DFT results

B3LYP-D4/C-PCM run on the second transition state in the aqueous cleavage of the Si-As bond of SiH2(OH)-AsH2 (a cluster model of arsenic-doped silicon) by OH⁻ with N(CH3)4⁺, 3 further explicit waters, etchant at 1 mol/L, its parts already together, associative path; at this point: Si-As breaks finished: silicon–arsenic separation along the bond to the leaving group = 3.066 Å, modulus of the imaginary frequency ω_i = 66 1/cm